First-principles data

DFT (r2SCAN) run on Ni2PrBa (space group Pmmn), spin polarisation off (remark: 4f levels left out) finished: calculated band gap = 0.00 eV